* Ga₂AlAs₃ [P4̄m2], P4̄m2 ordering, 44% unlike pairs: GFN1-xTB (tight binding) volume 23.2 Å³/atom
* Ru2Rh [P-3m1]: SevenNet-l3i5 (machine-learned potential) volume 14.1 Å³/atom
* ZrS₂ [P2₁/c], uniaxially strained by -0.75% along [001]: GFN1-xTB (tight binding) volume 21.0 Å³/atom
* RuNbO₄ [I4̄m2]: DFT-PBEsol volume 11.7 Å³/atom